formula & case & method & remark & result \\
\hline
amorphous Ga-Zn oxide (Ga:Zn = 1:5) & Zn atom (neighbours O at 1.94, 1.96 and 1.99 Å; H at 1.75 Å; nearest metal Zn at 2.77 Å; 1.75 Å from the defect) at interstitial H (charge 0; as H on metal; nearest metals Zn at 1.7 Å, Zn at 1.7 Å, Zn at 2.4 Å, Ga at 3.0 Å and Ga at 3.3 Å) & LAK on r2SCAN geometries & a learned potential made the glass; this form is never the stable one in HSE06 & local s spin magnetization inside the PAW sphere -0.003 electrons; on-site p spin magnetisation within the PAW radius 0.016 electrons; d-projected spin population within the atomic PAW sphere 0.041 electrons \\
oxygen vacancy near the HfSiO₄/Si(001) interface & interface 2 between the lower (001) face of Si and amorphous HfSiO₄, 5.7 Å into the HfSiO₄, 2 Si nearest neighbours & DFT-HSE06 & one site in one model; a metastable level; not converged with the cell's size; a lower structure may be missing; this method missed its lab check; includes rebonding & mass-weighted distortion ΔQ (+2/+1) 11.4 amu^½ Å \\
Si-O bond breaking by H2O, with assistance from H₃PO₄, in the water-solvated Si(OSiH₃)₂(OH)-OSiH₃ cluster model of SiO₂ & associative pathway, 3 additional explicit waters, etchant concentration 1 mol/L & ωB97M-V/C-PCM//B3LYP-D4 & this method missed its lab check & free energy of the pre-reaction complex with respect to the isolated reactants at 25 °C 41.9 kJ/mol; Gibbs energy of activation Δ‡G for TS1 measured from the isolated reactants (formation of the Si-O bond, 25 °C) 58.2 kJ/mol; ΔGIM relative to the sum of the isolated reactants (adduct intermediate, T = 25 °C) 58.2 kJ/mol; Gibbs free energy of TS2 (Si–O bond cleavage with 2 H transfers) relative to the separated reactants at 25 °C 68.7 kJ/mol; Gibbs free energy change from the separated reactants to the product complex at 25 °C 28.9 kJ/mol \\
the gas-phase dissociative ionization e⁻ + FeCpH(CO)2 → FeH(CO)2⁺ + Cp + 2 e⁻ & - & B2GP-PLYP-D3(BJ)//ωB97X-D3(BJ) & not checked against measurements; a ground state's spin is unsure; spin-contaminated; a structure keeps a stray imaginary mode & thermodynamic threshold (T = 0 K) 12.62 eV \\
gaseous PtCl4 & name: platinum tetrachloride & B2GP-PLYP-D3(BJ)//ωB97X-D3(BJ) & the singlet is spin-contaminated, so the true gap is probably about twice this & singlet–triplet splitting ΔEST (singlet minus triplet, no ZPE) 0.08 eV \\
beta-Si₃N₄ & P_{Si}, charge 0, spin 1/2, about C1 symmetry, nucleus: Si with 4 N at 1.72 to 1.74 Å, 3.13 Å from the atom with the most spin & DFT-HSE06 & this charge is never the stable one; the isotropic part lacks core polarization & isotropic hyperfine interaction with the ²⁹Si nucleus -95.2 MHz; ²⁹Si dipolar hyperfine coupling T (A∥ = a_iso + 2T) -5.31 MHz \\
gaseous BMe2(OSiMe3)⁺ & doublet, cation of: dimethyl(trimethylsiloxy)borane & ωB97X-D3(BJ) & - & Hirshfeld partial charge on boron 0.33 e; Hirshfeld charge q of the least positively charged methyl ligand 0.17 e; highest Hirshfeld charge on any one methyl ligand 0.23 e; Hirshfeld charge on the trimethylsiloxo ligand 0.27 e; Hirshfeld spin on B 0.12; min. Hirshfeld spin pop., single CH3 ligand 0.23 \\
Ti-substituted ZrO₂ with the tetragonal P42/nmc structure and an Ti cation fraction of 12.5% & stress-free, Zr₂₈Ti₄O₆₄ SQS supercell, one configuration & DFT-PBEsol & not checked against measurements; the tetragonal cell is distorted, and is tetragonal only on average & theoretical band-gap energy (counting any defect levels) 3.12 eV \\